At the DD-RSH-CAM level, Si-site Sc (Sc_Si) in 3C-CSi (remark: this method missed its lab check on levels) shows a ZPL position for electron capture by a center of charge 0 of 1.72 eV, a lattice relaxation energy for electron capture by the 0 charge state of 0.50 eV, an average phonon energy for electron capture in charge state 0 of 77 meV, a lower bound on the electron–phonon coupling strength (Huang–Rhys S) for electron capture at defect charge 0 of 6.5, a classical electron capture barrier ΔE_b (initial charge 0) of 0.74 eV and an emission maximum assuming radiative electron capture by a center of charge 0 of 1.22 eV.